Calculated properties

compound; symmetry; method; compression modulus [GPa]
orthorhombic NbTiFe; Imma, #74; PBEsol; 188